Simulation summary

At the transition-state theory on rev-vdW-DF2//r2SCAN+rVV10 level, the reaction Hf(MeCp)2Me(OMe) → C14H19HfO* + H* (by C-H scission; Hf(MeCp)2Me(OMe) = methoxo(methyl)bis(methylcyclopentadienyl)hafnium) at a full inhibitor layer of ethanol (bound by EtOH → C2H5O* + ½ H2; 5.7 per nm²), less one molecule per cell, on clean Ru(0001) surface (1.57 nm² cell, gas at 10 Pa) (remark: not checked against measurements; an unconfirmed saddle; assumes that the H is carried off; the inhibitors move aside, over an unknown barrier; with estimated vibrations) shows a log10 of net reaction events per site per second at 150 °C, disregarding competing reactions of -7.2, a log10 of net reaction events per site per second at 250 °C, disregarding competing reactions of -6.7 and a log10 of net reaction events per site per second at 350 °C, disregarding competing reactions of -6.3.
According to r2SCAN + T-matrix, the point defect O<sub>i</sub> in β-silicon nitride (charge -2) (remark: not checked against measurements; the defect's scattering is probably a little low; a weak resonance can come from the cell's size; this method makes the pure crystal's conductivity far too high) has a resonance frequency for phonon scattering of 5.4 THz.
At the HISS + transition-state theory with r2SCAN prefactors level, low-density amorphous InGaZnO<sub>4</sub> (4.75 g/cm³) with an O vacancy (mean over samples) (remark: a learned potential made the glass; not checked against measurements) shows an activation energy of diffusion for the defect in the +2 charge state, 100–400 °C of 1.74 eV.
According to r2SCAN ΔSCF, C on N's site next to a vacancy of N in BN (F-43m) (charge 0, atom: B with 1 C at 1.51 Å and 2 N at 1.52 Å, 1.5 Å from the defect) (remark: such values missed their lab check, which had only other elements) has a ΔE<sub>B</sub>(B 1s) relative to the perfect crystal of -1.39 eV, an initial-state B 1s binding-energy shift with respect to the pristine crystal of -0.72 eV and a core-hole screening component of the boron 1s XPS chemical shift vs. the defect-free crystal of -0.67 eV.
At the HSE06 hybrid DFT level, a nearest-neighbor H<sub>i</sub>–Si<sub>Al</sub> pair in corundum (alumina) (charge -1, spin 1/2, about C3 symmetry, nucleus: Al with 6 O at 1.84 to 1.98 Å, 3.2 Å from the atom with the most spin, mean of 3 alike) (remark: the isotropic part lacks core polarization) shows a smallest-magnitude principal value of the ²⁷Al hyperfine tensor of 6.85 MHz, an intermediate-magnitude principal component of A(²⁷Al) of 7.17 MHz and an aluminum-27 A-tensor principal value with the largest magnitude of 9.52 MHz.
According to harmonic transition-state theory on RPBE//rev-vdW-DF2, the reaction CH<sub>2</sub>NCH(a) → CH<sub>2</sub>NC(a) + H(a) on IrSi(011), Si termination, b < a < c axis convention has a log10 of the forward rate constant in s⁻¹ at 200 °C of 5.9, a log10 of the forward rate constant in s⁻¹ at 300 °C of 7.1, a log10 of the forward rate constant in s⁻¹ at 400 °C of 8.0 and a base-10 logarithm of the per-site reverse rate constant in s⁻¹ at 300 °C and unit coverages of 6.5.
According to DFT-LDA, wurtzite-type ZnO with cadmium substituted on 25% of the cation sites ((0001) film at -2% biaxial strain, one quasi-random Zn36Cd12O48 cell) (remark: the same calculation in HSE06 missed its lab check) has a calculated electronic band gap (counting any defect levels) of 0.31 eV.
According to r2SCAN meta-GGA, polar orthorhombic (Pca21) HfO2 with La on 6.25% of the cation sites and F on 3.12% of the anion sites (stress-free, one quasi-random Hf30La2O62F2 cell, uniform polarization reversal with oxygen crossing the cation planes, through Pbcm) (remark: the same calculation in r2SCAN+rVV10 missed its lab check; real films switch at far lower fields) has an intrinsic switching field from the maximum slope of the energy path, forward of 18.5 MV/cm and a backward intrinsic coercive field (maximum-slope estimate from the switching path) of 17.7 MV/cm.